crystal, space group, case, functional, remark, specific surface energy [J m-2]
yttrium palladium germanide (Y2PdGe), No. 38, "(010) surface plane, film thickness 7.7 Å", MACE-MPA-0 (machine-learned potential), -, 1.15
PtAuAg2, P-6m2, "(11-20) surface, 4.2 Å film", DFT-LDA, doubtful: it includes the strain energy of another functional's geometry, 1.96
calcium manganese fluoride (CaMnF6), No. 12, "(010) surface plane, film thickness 14.3 Å", DFT (r2SCAN), -, 0.64
sodium gallium oxide (NaGaO2), No. 33, "(010) surface plane, film thickness 10.8 Å", HSE03, doubtful: it includes the strain energy of another functional's geometry, 1.16
platinum telluride (Pt3Te8), No. 148, "(0001) surface plane, film thickness 7.2 Å", MACE-MPA-0 (machine-learned potential), -, 0.32
YNiCuSi2, I-4m2, "(100) surface, 11.8 Å film", hybrid DFT (HSE06), doubtful: it includes the strain energy of another functional's geometry, 1.88
MgAuZn2, I4/mmm, "(100) surface, 6.0 Å film", DFT (PBEsol), -, 1.14
manganese platinum fluoride (MnPtF6), No. 148, "(10-10) surface plane, film thickness 6.0 Å", DFT (PBEsol), not the ground state, 0.30
Ta4Mo, R-3m, "(0001) surface, 14.1 Å film", PET-MAD-S 1.6 (machine-learned potential), -, 3.53
MgIr4 intermetallic, No. 87, "(110) surface plane, film thickness 12.9 Å", hybrid DFT (HSE06), doubtful: it includes the strain energy of another functional's geometry, 3.31
GeHgSb2, No. 122, "(110) surface plane, film thickness 11.2 Å", hybrid DFT (HSE06), doubtful: it includes the strain energy of another functional's geometry, 0.41
LaPdAuSn2 intermetallic, No. 11, "(010) surface plane, film thickness 4.6 Å", DFT (r2SCAN), -, 0.91
Ti2Bi intermetallic, No. 139, "(100) surface plane, film thickness 10.2 Å", DFT (r2SCAN), -, 1.41
BaCa2Zn2Ga2 intermetallic, No. 166, "(11-20) surface plane, film thickness 9.1 Å", DFT (PBEsol), -, 0.84
titanium selenide (Ti2Se), No. 12, "(001) surface plane, film thickness 9.1 Å", r2SCAN+SOC, doubtful: it includes the strain energy of another functional's geometry, 0.67
hafnium selenide (HfSe), No. 109, "(100) surface plane, film thickness 8.8 Å", r2SCAN+rVV10, -, 1.71
titanium vanadium oxide (TiVO4), No. 11, "(001) surface plane, film thickness 17.9 Å", LDA+U, doubtful: it includes the strain energy of another functional's geometry, 0.98
Ag3Cu intermetallic, No. 123, "(110) surface plane, film thickness 6.0 Å", WC, -, 1.38
potassium platinum fluoride (KPtF6), No. 166, "(11-20) surface plane, film thickness 7.6 Å", r2SCAN+D3(BJ)+SOC, -, 0.18
La4RhIn intermetallic, No. 15, "(001) surface plane, film thickness 8.4 Å", DFT (r2SCAN), -, 0.87
Hg2Zn3SeTe4, R3m, "(11-20) surface, 6.5 Å film", HISS, doubtful: it includes the strain energy of another functional's geometry, 0.26
AgBaS2ScSe, No. 63, "(110) surface plane, film thickness 7.7 Å", MACE-MPA-0 (machine-learned potential), -, 0.35
MnO6PbTe, No. 149, "(11-20) surface plane, film thickness 10.2 Å", MACE-MPA-0 (machine-learned potential), not the ground state, 0.89
barium palladium oxide (BaPdO3), No. 12, "(100) surface plane, film thickness 9.7 Å", DFT (PBEsol), -, 0.44